Computed values

ZrTiFeAl₃ (space group R3m, No. 160) by WC => density of states within about 0.2 eV of the Fermi level 1.048 states/eV per atom, spin polarisation near the Fermi level 0.55 %, largest spin moment on one atom 1.704 μB